Calculated properties

Calculations on P interface diffusion at the Cu(111) ∥ β-Si3N4(0001) CSL interface (coincidence-site match of 9:1 surface cells, θ = 0°, Si3N4 strain -0.3%, -0.3%) with r²SCAN (remark: this method missed its lab check; an idealized interface; may depend on the cell's width) yield a migration activation energy Em of interstitial(cy) P parallel to [-101] of 1.39 eV and a migration activation energy Em of interstitial(cy) P parallel to [1-21] of 1.39 eV.